Calculated properties

r²SCAN predicts that Si3Ge2C in Imm2 has a mean distance from Ge to its nearest neighbour of 2.343 Å. r²SCAN gives Si2Ge3C in Imm2 a mean distance from Ge to its nearest neighbour of 2.045 Å.